Computed values

surface reaction SiBr2CH3_ads → SiBrCH3_ads + Br_ads on single-crystal W(110) | rev-vdW-DF2 (remark: further bonds break past the saddle) | modulus of the imaginary harmonic frequency of the transition structure on a rigid slab: 22 1/cm | q_Bader(ads) at the TS: -0.46 e | ZPE correction to the forward barrier: -0.01 eV